DFT results

When CoIrNiTa (space group I-4m2, tetragonal) is calculated with PBEsol, the ΔHf is -0.3 eV per atom. When Ag3Ni2Ti3 (space group P-62m, hexagonal) is calculated with r2SCAN+rVV10, the ΔHf is -0.1 eV per atom. We ran r²SCAN on B3N4Sc (space group P-4m2, tetragonal) and found that its ΔHf is -0.9 eV per atom. When BBaNaO3 (space group C2/m, monoclinic) is calculated with SevenNet-0 (machine-learned potential), the ΔHf is -2.6 eV per atom. We ran SevenNet-l3i5 (machine-learned potential) on IKO6Sr2 (space group R-3, rhombohedral) and found that its ΔHf is -1.8 eV per atom. We ran OFR2 on Bi2Ga2In3 (space group C2/m, monoclinic) (remark: doubtful: it relaxed to a cell whose proportions differ from the given one's by over 8%) and found that its ΔHf is 0.1 eV per atom. We ran HSE06 on LuTl2InCl6 (space group R3) and found that its ΔHf is -1.6 eV per atom. We ran PBEsol on CdSnGe2P4 (space group I-4) and found that its ΔHf is 0.1 eV per atom. When Zr5Ga (space group P4/mmm) is calculated with LDA, the ΔHf is -0.2 eV per atom. When AlAsGaSb (space group Cc, monoclinic) is calculated with MACE-MPA-0 (machine-learned potential), the ΔHf is -0.3 eV per atom. We ran HSE06 on Co2GeNi2Si (space group P4mm, tetragonal) (remark: doubtful) and found that its ΔHf is -0.2 eV per atom. We ran r²SCAN on Ba6Ge3PbSn2 (space group C2, monoclinic) and found that its ΔHf is -0.8 eV per atom. We ran MACE-MPA-0 (machine-learned potential) on IrRu3Si3Zr2 (space group Amm2, orthorhombic) and found that its ΔHf is -0.8 eV per atom. When LaN2W (space group P4/mmm, tetragonal) is calculated with vdW-DF-C09, the ΔHf is -1.5 eV per atom. When AgCdMg2Sn4Sr2 (space group C222, orthorhombic) is calculated with PET-MAD-S 1.6 (machine-learned potential), the ΔHf is -0.5 eV per atom. We ran r2SCAN+D3(BJ)-ATM on wurtz-stannite CdCu2S4Si and found that its ΔHf is -0.7 eV per atom. We ran r²SCAN on Si6TaTiW (space group Fmm2, orthorhombic) and found that its ΔHf is -0.4 eV per atom. We ran PBEsol on BiEr2Te (space group R-3m, rhombohedral) and found that its ΔHf is -1.3 eV per atom. When As2C2HfTa3 (space group P3m1, trigonal) is calculated with OFR2 (remark: doubtful: it includes the strain energy of another functional's geometry), the ΔHf is -0.8 eV per atom. When InMnSn (space group I4mm, tetragonal) is calculated with RPA@PBEsol (remark: doubtful: it includes the strain energy of another functional's geometry), the ΔHf is 0.1 eV per atom. We ran HSE06 on BiInO3 (space group Cm) and found that its ΔHf is -1.4 eV per atom. We ran HSE06 on GeMoO8Sc2 (space group I-4, tetragonal) and found that its ΔHf is -2.6 eV per atom. When MgO6Sr2W (space group P-1, triclinic) is calculated with r²SCAN, the ΔHf is -3.0 eV per atom. When Ag2Ca3Ga (space group Cmmm, orthorhombic) is calculated with WC, the ΔHf is -0.4 eV per atom. We ran AM05 on BaFSe2Y (space group P4/mmm, tetragonal) (remark: doubtful: it includes the strain energy of another functional's geometry) and found that its ΔHf is -2.6 eV per atom. We ran LDA on Ba3CoO6 (space group C2/m) (remark: doubtful: it includes the strain energy of another functional's geometry) and found that its ΔHf is -2.3 eV per atom. When Hf3Te (space group Pm-3m) is calculated with r²SCAN, the ΔHf is -0.2 eV per atom. We ran HSE06 on AlHgISe (space group P3m1, trigonal) and found that its ΔHf is -0.7 eV per atom. We ran LDA on OTi2Zr (space group Cmmm, orthorhombic) and found that its ΔHf is -1.7 eV per atom. When Al3Ga2P3Se3 (space group Pmm2, orthorhombic) is calculated with r²SCAN, the ΔHf is -0.8 eV per atom. When Ru6TaW (space group P4/mmm, tetragonal) is calculated with HSE06, the ΔHf is -0.1 eV per atom. When GeLi2S2Se2Th (space group P2/m, monoclinic) is calculated with revTPSS (remark: doubtful: it includes the strain energy of another functional's geometry), the ΔHf is -1.2 eV per atom.